DFT results

At the r2SCAN meta-GGA level, BaMg2(AsO4)2 (R-3) shows a density of 4.55 g/cm³, an energy above competing phases of -21 meV/atom and a cohesive energy of 4.96 eV/atom. According to r2SCAN meta-GGA, Na5InO4 (Pmmn) has a density of 3.21 g/cm³, an energy above competing phases of 6 meV/atom and a cohesive energy of 3.48 eV/atom. At the DFT (PBE) level, CsClO3 (P213) shows a density of 2.88 g/cm³, an energy above competing phases of 72 meV/atom and a cohesive energy of 3.04 eV/atom. In experiments on CsClO3 (R3m), the density is 3.57 g/cm³. According to r2SCAN meta-GGA, LiSi2BO6 (C2) has a density of 2.66 g/cm³, an energy above competing phases of 43 meV/atom and a cohesive energy of 6.22 eV/atom. At the r2SCAN meta-GGA level, LiMg2PS (P3m1) shows a density of 2.18 g/cm³ and an energy above competing phases of 64 meV/atom. According to r2SCAN+rVV10, Rb2Be2PtSe4 (C2/m) has a density of 5.45 g/cm³, an energy above competing phases of 13 meV/atom and a cohesive energy of 3.93 eV/atom. At the DFT (PBE) level, gamma-calcium sulfate (P6_222) shows a density of 2.47 g/cm³, an energy above competing phases of -206 meV/atom and a cohesive energy of 5.09 eV/atom. In the lab, it shows a density of 2.61 g/cm³ (soluble anhydrite, 298 K). In the lab, CaSO4 (Cmcm) shows a cohesive energy of 2887.8 kJ/mol (298 K, standard enthalpy of atomisation). At the r2SCAN+U level, KLaFe4O8 (P-31m) shows a density of 4.29 g/cm³ and an energy above competing phases of 24 meV/atom. At the r2SCAN meta-GGA level, KCuMoS4 (P4/n) shows a density of 2.98 g/cm³, an energy above competing phases of 8 meV/atom and a cohesive energy of 4.01 eV/atom. At the HSE06 hybrid DFT level, Sm2FeMoO6 (P21/c) shows a density of 7.54 g/cm³ and an energy above competing phases of 38 meV/atom. At the r2SCAN meta-GGA level, Ca2FePt3 (P6_3/mmc) shows a density of 10.92 g/cm³, a cohesive energy of 5.13 eV/atom and a states at Fermi level of 0.676 per eV per atom. According to r2SCAN meta-GGA, scheelite-type silver perrhenate has a density of 7.12 g/cm³, an energy above competing phases of -147 meV/atom and a cohesive energy of 4.99 eV/atom. Measurements on it find a density of 7.05 g/cm³ (298 K). According to DFT (PBE), Cs2CaVCl6 (Fm-3m) has a density of 3.25 g/cm³, an energy above competing phases of 45 meV/atom and a cohesive energy of 3.66 eV/atom. According to r2SCAN+U, BeMnTiO4 (Imma) has a density of 4.28 g/cm³ and an energy above competing phases of 250 meV/atom. At the r2SCAN+rVV10 level, SrSnS2 (P2_1/c) shows a density of 4.32 g/cm³, an energy above competing phases of -7 meV/atom and a cohesive energy of 4.40 eV/atom. At the r2SCAN+U level, LiCo2(PO4)2 (C2) shows a density of 3.04 g/cm³ and an energy above competing phases of 52 meV/atom.